Calculated properties

Formula; Case; Method; Remark; Result
hydroxylated monoclinic HfO2(-111), with 2.3 terminal OH and 2.3 bridging OH per nm²; "reaction O-AlMe(OiPr)* + H2O → O-Al(OH)(OiPr)* + CH4 (co-reactant's ligand exchange; following O-H* + AlMe2(OiPr) → O-AlMe(OiPr)* + CH4; the grafted Al is bonded to one O and one OH of the surface), 1.31 nm² cell"; r²SCAN+rVV10; "this method missed its lab check on barriers; a higher saddle may lie on the way; the barrier may be largely the molecule's release from another site"; "activation barrier from the adsorbed state 1.76 eV; apparent activation energy (TS relative to the separated reactants) 0.34 eV; reverse barrier from the adsorbed products 2.10 eV"
glassy HfSiO4; reaction Si-O + HBr → Si-Br + H-O of one molecule with one Si-O bond, attack on Si with 4 O ligands, at one bond of length 1.61 Å selected for a low TS, leaving O attached to 1 Si and 1 Hf at 109° relative to the bond; r²SCAN on r²SCAN+rVV10 geometries; "barely checked against measurements; a learned potential made the glass; other bonds change too; probably about 0.2 eV too low, to judge by coupled cluster on molecules; the search is unsure in glasses with a metal; the molecule is no longer intact at the start; the attacked bond doesn't fully break; a higher saddle may lie on the way"; barrier height from the molecule's lowest-energy configuration adjacent to the bond 0.55 eV
Si(001)-(2×1), bare except at the reaction site; "reaction SiHCl2* → SiCl2* + H* (decomposition of an adsorbed fragment; the group's H moves to a surface Si atom that is three or more bonds from its site, and its Si atom bonds to a surface Si atom that is bonded to its site) at neighbouring atoms of two dimers in one row (Si-SiHCl2 and Si-H), surface cell area 2.36 nm²"; r²SCAN+rVV10; "this method missed its lab check on barriers; a lower path may exist; the reference surface isn't in its lowest form; the reference surface relaxed to a lower form"; "forward activation energy 1.11 eV; activation energy of the reverse reaction 1.86 eV"
(0001)-oriented β-Si3N4 capped with Cl and NH at respective areal densities of 6.0 and 6.0 per nm²; etch step (*N)2(*NH)SiCl + HF(g) + HF(g) → (*N)(*NH)SiClF + *NH + HF(g) (HF breaking the Si-N back bond (to *N), with a second HF as the proton's relay), 1.50 nm² supercell; RPBE//r²SCAN+rVV10; "r2SCAN+rVV10 missed its lab check on barriers; a higher saddle may lie on the way; the saddle covers only a later part of the step"; "energy barrier from the adsorbed reactants to the transition state 2.71 eV; E(TS) − E(separated reactants) 2.57 eV"
Ge(111), with one H on each top Ge atom; etch step (*Ge)GeH2F + H2O(g) → *GeH + GeH2F(OH)(g) (H2O breaking the last Ge-Ge back bond), 1.25 nm² cell; HSE06-D3(BJ)//r²SCAN+rVV10 with a ωB97M-V cluster correction; r2SCAN+rVV10 missed its lab check on barriers; "energy barrier from the adsorbed reactants to the transition state 1.73 eV; E(TS) − E(separated reactants) 1.40 eV; reverse barrier from the adsorbed products 1.33 eV; max(E_later − E_earlier) over all pairs of states on the reaction pathway, desorption included 1.73 eV"
otherwise clean GaAs(110); reaction H* + H* → H2(g) (recombinative desorption) at two bonded surface atoms (Ga-H and P-H), 1.35 nm² cell; r²SCAN+rVV10; "this method missed its lab check on barriers; a higher saddle may lie on the way"; "forward activation energy 1.70 eV; reverse barrier from the adsorbed products 1.28 eV"
amorphous SiO2 surface bearing 4.1 OH groups per nm²; "reaction O-H* + O-TiBr3* → (O)2TiBr2* + HBr (later ligand exchange; following O-H* + TiBr4 → O-TiBr3* + HBr; the grafted Ti is bonded to one O and one OH of the surface), surface cell area 1.45 nm²"; rev-vdW-DF2//r²SCAN+rVV10; "r2SCAN+rVV10 missed its lab check on barriers; one patch of a glass that a learned potential made"; "forward activation energy 0.58 eV; reverse barrier from the adsorbed products 0.46 eV"
Si(110) slab with the remaining surface sites capped by H atoms; "reaction AsH2* + H* → AsH* + H2(g) (elimination from an adsorbed fragment; the group's H leaves with the other site's H) at two bonded surface atoms (Ge-AsH2 and Ge-H), 1.25 nm² surface cell"; r²SCAN+rVV10; not checked against measurements; "activation energy Ea 1.76 eV; overall barrier Eb (biggest climb from any state to a downstream state, up to and including desorption) 1.76 eV"
bare Co(0001) surface; "reaction Cl* + H* → HCl (ligand's removal by adsorbed hydrogen; following HCl → Cl* + H*), surface cell area 0.84 nm²"; rev-vdW-DF2//r²SCAN+rVV10; not checked against measurements; "forward activation energy 1.77 eV; reverse barrier from the adsorbed products 0.00 eV; max(Ej − Ei) over all states i and later states j of the reaction path, including the desorbed state 1.98 eV"
Ta(110) with a terrace F density of 0.8 per nm²; etch step *Ta + *F → TaF(g) (the Ta is an adatom, and takes F from the terrace), surface unit cell of 1.23 nm²; rev-vdW-DF2//r²SCAN+rVV10; "not checked against measurements; a higher saddle may lie on the way; its electronic state is in doubt"; "barrier height 0.73 eV; reverse barrier from the adsorbed products 0.70 eV; largest cumulative energy rise from any state to a later one on the reaction and desorption pathway 6.03 eV"
hydroxylated α-Al2O3(0001), with 5.1 terminal OH and 5.1 bridging OH per nm²; reaction O-H* + SiH3(NiPr2) → O-SiH3* + HNiPr2 (first ligand exchange), 1.37 nm² cell; HSE06-D3(BJ)//r²SCAN+rVV10; r2SCAN+rVV10 missed its lab check on barriers; "activation barrier from the adsorbed state 0.77 eV; apparent activation energy (TS relative to the separated reactants) -0.02 eV; reverse barrier from the adsorbed products 1.47 eV; max(Ej − Ei) over all states i and later states j of the reaction path, including the desorbed state 0.77 eV"
amorphous InGaZnO4 with 6.9 OH per nm²; reaction O-H* + AlEt3 → O-AlEt2* + C2H6 (first ligand exchange), 1.16 nm² cell; HSE06-D3(BJ)//r²SCAN+rVV10; "r2SCAN+rVV10 missed its lab check on barriers; one patch of a glass that a learned potential made"; "Ea (from the adsorbed state) 0.48 eV; ΔE‡ relative to separated reactants -1.60 eV; reverse barrier from the adsorbed products 2.05 eV"
fluorinated bixbyite In2O3(111), with 3.4 F per nm²; ligand transfer F* + SiHCl(CH3)2 → Cl* + SiHF(CH3)2, which hands Cl to a top In atom (originally bonded to 3 O and 3 F), 1.78 nm² cell; rev-vdW-DF2//r²SCAN+rVV10; "r2SCAN+rVV10 missed its lab check on barriers; the reagent may bind far more strongly at the surface's O"; "intrinsic activation energy (relative to the adsorbed reactant) 0.80 eV; largest cumulative energy rise from any state to a later one on the reaction and desorption pathway 0.80 eV"
ZnF2(110) carrying one additional ZnF2 formula unit; ligand transfer F* + SiHCl(CH3)2 → Cl* + SiHF(CH3)2, which hands Cl to the added Zn atom (originally bonded to 5 F), surface unit cell of 1.65 nm²; r²SCAN+rVV10; this method missed its lab check on barriers; "intrinsic activation energy (relative to the adsorbed reactant) 0.50 eV; energy of the transition state relative to the isolated reactants -0.58 eV; reverse barrier from the adsorbed products 0.92 eV"
clean GaAs(110); "reaction Zn(C2H5)2(g) → ZnC2H5* + C2H5* (dissociative adsorption; ZnC2H5 goes to the As atom and C2H5 to the Ga atom) at two top atoms that face each other across a trough (bare Ga and bare As), 1.35 nm² cell"; rev-vdW-DF2//r²SCAN+rVV10; r2SCAN+rVV10 missed its lab check on barriers; "activation barrier from the adsorbed state 0.10 eV; apparent activation energy (TS relative to the separated reactants) -0.61 eV; activation energy of the reverse reaction 0.22 eV; ΔE‡_overall, largest rise from any state to a subsequent one 0.10 eV"
GaN(0001) with θ(OH) = 0.75 and θ(H2O) = 0.25 per top-layer Ga atom; reaction O-H* + AlMe3 → O-AlMe2* + CH4 (first ligand exchange), surface cell area 1.05 nm²; HSE06-D3(BJ)//r²SCAN+rVV10; "r2SCAN+rVV10 missed its lab check on barriers; other bonds change too; the polar slab has an unscreened field"; activation barrier from the adsorbed state 0.42 eV